Ge2Ga2Te5 (Cm) by DFT (LDA) → electronic DOS in a window of about ±0.2 eV centered on the Fermi energy 0.321 states/eV per atom
ordered Ga0.75Al0.25N (P-43m) by RPBE (remark: without LO-TO splitting) → top zone-centre optical mode 671 1/cm